Computed values

non-crystalline Ga-Zn oxide of metal composition Ga:Zn = 5:1, 102 O atoms, non-defective cell, melt-quench realization 5 | LAK on r2SCAN geometries (remark: such values missed their lab check; a learned potential made the glass) | mean size of the quadrupole coupling C_Q of ¹⁷O (over all) 4.71 MHz | mean size of the quadrupole coupling C_Q of ¹⁷O (over the 89 bonded to 3 metals) 4.95 MHz | mean size of the quadrupole coupling C_Q of ¹⁷O (over the 11 bonded to 4 metals) 2.72 MHz
non-crystalline In-Zn oxide of metal composition In:Zn = 2:1, In atom (neighbours O at 2.06, 2.07, 2.18 and 2.23 Å; H at 1.83 Å; nearest metal Zn at 3.22 Å; 1.83 Å from the defect) at an O vacancy holding one H (charge -1; as H on metal; the missing O was bonded to 3 In; nearest metals In at 1.8 Å, In at 2.0 Å, In at 3.0 Å, In at 3.5 Å and Zn at 3.5 Å) | DFT (r2SCAN) (remark: not checked against measurements; a learned potential made the glass; it may ionize in a larger cell; metals trap two of the electrons, and in HSE06 such forms are almost never as stable as charge +1; includes a lasting rearrangement of the glass; without the cell's charged background, about 0.2 eV higher per unit of positive charge; with the core hole its sign may differ) | initial-state In 1s binding-energy shift (relative to its element's mean in the defect-free film) 0.08 eV | initial-state In 1s binding-energy shift (relative to the same atom without the defect) 0.32 eV
structurally distorted (100)-oriented cubic TaN with a bare surface, intact adsorbed AlMe2Cl, surface concentration Γ = 0.65 nm⁻² | r2SCAN on r2SCAN+rVV10 geometries (remark: the thin slab distorts; the surface is metastable, as it has a lower form) | work function with the adsorbate 3.36 eV
α-Al<sub>2</sub>O<sub>3</sub>(0001) surface with 15.3 nm⁻² bridging OH groups, one impact of a neutral 25 eV Ar atom, incident along the surface normal, on a trajectory passing 1.44 Å from the H atom 0.8 Å above the top and 0.95 Å from the O atom at the top, substrate at 0 K, depth measured down from the topmost host atom, negative above it | r2SCAN molecular dynamics (remark: the total energy wasn't well conserved; one trajectory, not a mean) | kinetic energy of the projectile (at 37.4 fs) 5.11 eV | kinetic energy of the projectile (at 52.4 fs) 2.30 eV | kinetic energy of the projectile (at 128 fs) 1.20 eV | kinetic energy of the projectile (at 168.7 fs) 2.87 eV | kinetic energy of the projectile (at 197 fs) 4.44 eV | kinetic energy of the projectile (at 224.6 fs) 4.57 eV
non-crystalline In-Ga oxide of metal composition In:Ga = 3:1, In atom (neighbours O at 2.12, 2.17, 2.18, 2.21, 2.22 and 2.32 Å; nearest metal In at 3.27 Å; 5.33 Å from the defect) at an O vacancy holding one H (charge 0; as H on metal; the missing O was bonded to 2 In and 1 Ga; nearest metals In at 2.0 Å, Ga at 2.2 Å, Ga at 2.9 Å, In at 3.3 Å and In at 3.6 Å) | HSE06 on r2SCAN geometries (remark: a learned potential made the glass; it may ionize in a larger cell; this form is never the stable one in HSE06) | net s spin on the atom (in its PAW sphere) 0.009 electrons | net p spin on the atom (in its PAW sphere) 0.002 electrons | net d spin on the atom (in its PAW sphere) 0.001 electrons
CoSi2 (Fm-3m), interstitial W next to a vacancy of Co, in a hole beside the vacant site | DFT-PBEsol (remark: not checked against measurements) | formation energy relative to that of off-center W on Co's site -0.41 eV | formation energy relative to that of W's most stable site (extreme Co-rich limit, where a native defect costs no energy) 1.25 eV | formation energy relative to that of W's most stable site (extreme Si-rich limit, where a native defect costs no energy) 0.39 eV | formation energy relative to that of W's most stable site (chemical potentials midway between their two extremes) 0.82 eV
amorphous Ga-Zn oxide (Ga:Zn = 1:2), O atom (bonded to 1 Ga and 3 Zn; 3.25 Å from the defect) at interstitial H (charge +1; as a hydroxyl; nearest metals Zn at 2.2 Å, Ga at 2.5 Å, Zn at 2.5 Å, Zn at 2.9 Å and Ga at 3.0 Å) | LAK on r2SCAN geometries (remark: such values missed their lab check; a learned potential made the glass) | quadrupole coupling C_Q of ¹⁷O -1.81 MHz
intermetallic Pd<sub>2</sub>Al<sub>3</sub> (#164), unsupported (10-10) film with a thickness of 1.9 nm, made, 16 atomic layers thick, Al-terminated top and bottom, current in the [1-210] direction at 300 K | DFT (r2SCAN) (remark: not checked against measurements) | ballistic conductance per width 11.3 G₀/nm | ballistic conductance per cross-sectional area 0.462 ×10¹⁵ S/m² | ratio to the bulk's ballistic conductance per area 0.858 | ratio to the bulk's conductivity (at the same constant relaxation time) 0.743
non-crystalline In-Zn oxide of metal composition In:Zn = 1:1, Zn atom (bonded to 4 O; 3.39 Å from the defect) at an O vacancy (charge +2; the missing O was bonded to 1 In and 2 Zn; nearest metals Zn at 2.0 Å, Zn at 2.1 Å, In at 2.2 Å, Zn at 3.4 Å and Zn at 3.6 Å) | DFT (r2SCAN) (remark: such values missed their lab check; a learned potential made the glass) | quadrupole coupling C_Q of ⁶⁷Zn -27.3 MHz | field-gradient asymmetry η 0.31
the reaction O2* → 2 O* on Ir(111) precovered with 1.9 hfac per nm², 1.61 nm² cell, hfac: hexafluoroacetylacetonate | RPBE//rev-vdW-DF2 (remark: not checked against measurements) | reaction energy (each species adsorbed separately) -2.13 eV
RuO2 (P42/mnm), (100) surface, rutile-type structure, 17.9 Å slab, relaxed in the 1×1 cell, cut between atomic planes 0.50 Å apart, with O outermost on both sides, for the O atom 1.79 Å below the outermost atom | DFT (r2SCAN) | outward displacement from the bulk site 0.04 Å | lateral displacement from the bulk site 0.04 Å | Bader charge -0.96 e | shortest O-Ru distance 1.932 Å
the reaction Rh(C2H4)2(Cp)* + H* → Rh(C2H4)2* + CpH* on Rh(211) precovered with 11.2 H per nm², 1.78 nm² cell | RPBE//rev-vdW-DF2 (remark: an adsorbate's ring lies on the surface, and has nearly left its metal; an adsorbed state may be short-lived; only an estimate, as no saddle converged) | activation barrier from the separately adsorbed reactants 0.55 eV
β-Si<sub>3</sub>N<sub>4</sub>(0001) substrate with reactive-site densities of 6.0 NH<sub>2</sub>/nm² and 6.0 NH/nm², reaction Hf-N-H* + TiCl4 → Hf-N-TiCl3* + HCl (next cycle's ligand exchange; following N-H* + HfCl4 → N-HfCl3* + HCl and then N-HfCl3* + NH3 → N-HfCl2(NH2)* + HCl and then N-HfCl2(NH2)* + NH3 → N-HfCl(NH2)2* + HCl and then N-HfCl(NH2)2* + NH3 → N-Hf(NH2)3* + HCl; the grafted Hf is bonded to one N and two NH2 of the surface), A = 1.50 nm² per surface cell | ωB97M-V//r2SCAN+rVV10 (remark: r2SCAN+rVV10 missed its lab check on barriers; a higher saddle may lie on the way; a lower path may exist; the saddle covers only a later part of the step; the saddle may be that of another motion) | activation barrier (from the start of the path) 0.95 eV | transition-state energy (relative to the separated reactants) -1.44 eV | overall barrier (largest rise from any state to a later one, desorption included) 1.26 eV
SF<sub>6</sub> adsorbed on the bare (100) facet of Cu, coverage 0.99 per nm², reacted: split into SF3 (unbound) and 3 × F (on Cu), 3 S-F bonds opened | r2SCAN+rVV10 (remark: this method missed its lab check; other products may be lower) | reactive adsorption energy from the gas (negative if exothermic) -2.66 eV
amorphous SiO2 with 4.1 OH per nm², reaction O-H* + Zr(NMe2)4 → O-Zr(NMe2)3* + HNMe2 (first ligand exchange), 1.45 nm² cell | HSE06-D3(BJ)//r2SCAN+rVV10 (remark: r2SCAN+rVV10 missed its lab check on barriers; a higher saddle may lie on the way; a lower path may exist; one patch of a glass that a learned potential made; other bonds change too; the saddle covers only a later part of the step; the saddle covers only part of the step) | reverse barrier (from the adsorbed products) 0.16 eV
reaction Co(acac)2* → Co(CH3C(O)CHC(CH2)O)(acac)* + H* on Co/Si-terminated CoSi(100) precovered with 5.1 CH3 per nm², 1.56 nm² cell, acac: acetylacetonate | rev-vdW-DF2 (remark: this method missed its lab check on clean surfaces' barriers; any barrier to entering the layer is left out) | energy of the transition state relative to the gas-phase reactant 0.24 eV